First-principles data

ZrNbAl [Pmmm, orthorhombic] was studied in r2SCAN, where its formation energy equals -0.35 eV/atom. Within r2SCAN, Sc3CrC2N2 [P6_3/mmc, hexagonal] is found to have a formation energy of -1.28 eV/atom.